Computed values

With r2SCAN+rVV10, we obtain for a nanosheet of 1T-CrTe2 (1 layer thick) a work function of 5.55 eV. Calculations on IrRuSe4 (P2_1/c, monoclinic) with SCAN (remark: doubtful: it includes the strain energy of another functional's geometry) yield an energy of formation of -0.36 eV/atom. With r2SCAN, we obtain for an Ag dopant on a Ti site (Ag_Ti) (next to 4 Ge, 2 Si and 6 Ti) in TiVSiGe (Pmm2, orthorhombic) (1/8 substitution) (remark: doubtful) a substitution energy of 2.42 eV. Calculations on the (0001) surface of WSn2 (P6_222, hexagonal) (d_slab = 5.0 Å) with r2SCAN yield a mean distance to the nearest neighbour of 2.756 Å, a distance between the film's outermost nuclei of 3.161 Å and a shortest distance between two atoms of 2.756 Å.